amorphous InGaZnO4, Ga atom (with a share of the trapped electrons; neighbours O at 1.84, 1.84 and 1.94 Å; nearest metal Ga at 2.60 Å; 2.92 Å from the defect) at an O vacancy holding one H (charge -1; as H on metal; the missing O was bonded to 1 In, 1 Ga and 1 Zn; nearest metals Zn at 2.0 Å, In at 2.1 Å, Ga at 2.2 Å, Ga at 2.6 Å and Ga at 2.9 Å); DFT-r2SCAN (remark: not checked against measurements; a learned potential made the glass; it may ionize in a larger cell; metals trap two of the electrons, and in HSE06 such forms are almost never as stable as charge +1; without the cell's charged background, about 0.2 eV higher per unit of positive charge; with the core hole its sign may differ); ΔEB(Ga 1s, initial state) with respect to the pristine-film Ga average -0.23 eV; initial-state Ga 1s core-level shift (CLS) from the same atom's binding energy in the pristine structure -0.09 eV